Simulation summary

At the r2SCAN level, Pd₂CuNa₂O₄ [Cm] (metal: Na, role: anode) shows an average voltage vs. Na down to 0.05 V of 1.07 V, a specific capacity for sodium down to 0.05 V of 503 mAh/g and a volume expansion on discharge to 0.05 V vs. Na metal of 122 %.
At the r2SCAN level, Na3Sc(BO3)2 [P-1] (metal: Na, role: anode) shows an average voltage vs. Na down to 0.05 V of 0.20 V, a specific capacity for sodium down to 0.05 V of 257 mAh/g and a volume expansion on discharge to 0.05 V vs. Na metal of 26 %.